Computed values

crystal & case & theory & remark & result \\
\hline
C interstitial near the Al$_{2}$O$_{3}$/4H-SiC(0001) interface & 1.1 Å into the amorphous Al2O3 from interface 1, the Si face, (0001), of 4H-SiC against Al2O3, bonded to 1 Al + 2 O at charge +2, bonded to 3 Al + 1 O at charge -2 & HSE06 hybrid DFT & one site in one model; a metastable level; includes a wider rearrangement of the stack; the defect moves or rebonds away from this site; not converged with the cell's size; its depth differs with its charge; this method missed its lab check; includes rebonding & fixed-geometry -2 → -1 level above the valence-band edge of 4H-SiC 0.02 eV; Franck-Condon shift in the final state of the -2 → -1 charge transition 1.76 eV; 1D configuration coordinate offset ΔQ, charge states -1/-2 22.5 amu^½ Å \\
bare Ir(111) surface & ordered monolayer of the phosphonic acid C11H26NO3P (R-PO(OH)2 → RPO3H* + ½ H2, R = 11-aminoundecyl) & optB88-vdW on rev-vdW-DF2 geometries & this kind of calculation missed its lab check & most favourable monolayer density in terms of energy per molecule (of 3.93, 4.49 and 5.24) 3.93 molecules/nm² \\
MoI$_{2}$_ads → MoI_ads + I_ads on silicon-terminated Mo$_{5}$Si$_{3}$(110) & - & harmonic transition-state theory on optB88-vdW//rev-vdW-DF2 & the same calculation in rev-vdW-DF2 missed its lab check on barriers; the barrier may be too low, as DFT didn't follow the whole path & log10(k$_{1}$/s⁻¹), forward step, T = 200 °C -2.9; log10(k$_{1}$/s⁻¹), forward step, T = 300 °C -0.2; log10(k$_{1}$/s⁻¹), forward step, T = 400 °C 1.8; log10 of the backward rate constant in site⁻¹ s⁻¹ at 300 °C and unit coverages 4.6 \\
interstitial H in amorphous In2O3 (in cells of 150 atoms) & Fermi level at the conduction band minimum, against ½H2 & HSE06 (relaxed in HSE06) & a learned potential made the glass; the activation energy is too high, to judge by measurements on In-Ga-Zn oxides & SD over samples of E$_{f}$,min + E$_{m}$,LR, q = +1 0.07 eV \\
near-interface Al_Ga with added F in a-SiO$_{2}$/a-InGaZnO$_{4}$ (model 2) & 2.3 Å into the amorphous InGaZnO4 from interface 1 & r2SCAN meta-GGA & one site in one model; includes a wider rearrangement of the stack; not checked against measurements & binding energy relative to interstitial F 7.0 Å into amorphous InGaZnO$_{4}$, bound positive, Fermi level at the amorphous InGaZnO$_{4}$ valence band edge 0.66 eV \\
fivefold site of GaF$_{3}$(01$\bar{1}$2) & reaction Ga(N2H4)2* + 3 F* → Ga vacancy + GaF3(N2H4)2(g) at a top Ga atom (originally bonded to 5 F), 2.01 nm² cell & RPBE//r2SCAN+rVV10 & not checked against measurements; a state may be metastable & E$_{des}$ of the etch product 1.95 eV \\
antipolar o-Hf$_{0.25}$Zr$_{0.75}$O$_{2}$ (Pbca) with 12.5% Sc cation substitution compensated by 3.12% vacancies on the O sublattice & stress-free, one quasi-random Zr21Hf7Sc4O62 cell & HSE06 on r2SCAN+rVV10 geometries & not checked against measurements & ΔE relative to the polar Pca2_1 phase -1.0 meV per formula unit \\
amorphous indium-gallium oxide (1:1 In:Ga) & Ga atom (bonded to 4 O; 3.32 Å from the defect) at an O vacancy holding two H (charge 0; as two H on metals; the missing O was bonded to 3 In and 1 Ga; nearest metals In at 1.9 Å, In at 2.1 Å, Ga at 2.4 Å, In at 2.5 Å and In at 3.9 Å) & r2SCAN meta-GGA & such values missed their lab check; a learned potential made the glass & quadrupole interaction constant C_Q of the ⁷¹Ga nucleus -26.0 MHz; quadrupolar asymmetry parameter η$_{Q}$ 0.49 \\